| Crystal | Method | Partial charge on the product's tungsten atom (Hirshfeld scheme) [e] |
|---|---|---|
| gas-phase oxidative addition WCp2 + SiH2Cl2 → W(SiH2Cl)Cp2Cl | ωB97X-D3(BJ) | 0.22 |